DFT results

[r2SCAN+rVV10] m-HfO2 (-111) slab in vacuum (P21/c, 6 cation layers), bare, doped with 1 Nb for Hf and 1 N for O per 44 Å² cell, dopants in the outermost cation layer (remark: not checked against measurements): site-averaged niobium effective coordination number = 5.4, mean distance from Nb to its bonded neighbours = 2.012 Å, average Bader charge of Nb = 2.69 e, mean number of cations bound to N = 4, mean distance from N to its bonded neighbours = 2.130 Å, average Bader charge of N = -1.54 e